We ran HSE06@PBE on a freestanding sheet of CdI2-type magnesium diiodide (3 monolayers) and found that its electron affinity is 2.41 eV.
We ran PBEsol+D3(BJ) on the (11$\bar{2}$0) face of bismuth antimonide (BiSb) (No. 160) (film thickness 4.5 Å) and found that its electron work function is 4.15 eV.